Calculated properties

DD-PBE0 on HSE06 geometries predicts that Hf on La's site next to a vacancy of La in hexagonal La2O3 (space group P-3m1) (charge +1, spin 1/2, about C1 symmetry, nucleus: La with 7 O at 2.28 to 2.80 Å, 4.0 Å from the atom with the most spin) (remark: a lower, rearranged state exists; the isotropic part lacks core polarization) has a ¹³⁹La isotropic hyperfine coupling constant of -3.61 MHz and a ¹³⁹La dipolar hyperfine term A_dip (A∥ = A_iso + 2A_dip) of 0.92 MHz.